Computed values

crystal & symmetry & functional & effective mass of electrons [m0] \\
\hline
In4Al3As2P5 & R3m & PBEsol & 0.08 \\